Calculated properties

cluster of 5 Rh atoms on the bare IrO₂(110) surface, lowest heaped or upright form | r²SCAN+rVV10 (remark: the thin slab distorts) | shortest Rh-Rh distance in the cluster 2.41 Å | nearest-neighbor distance to a surface O atom 2.03 Å | net Bader charge of the cluster 1.54 e | net Hirshfeld spin moment of the cluster 3.0 Bohr magnetons | adhesion energy from a single-point free-cluster reference at the supported geometry (positive if bound) 10.89 eV
adsorbed rhodium cluster of 2 atoms on clean monoclinic ZrO₂(-111), lowest flat-lying form | r²SCAN+rVV10 | shortest Rh-Rh distance in the cluster 2.60 Å | nearest-neighbor distance to a surface O atom 1.98 Å | net Bader charge of the cluster 0.05 e | net Hirshfeld spin moment of the cluster 0.0 Bohr magnetons | adhesion energy from a single-point free-cluster reference at the supported geometry (positive if bound) 4.72 eV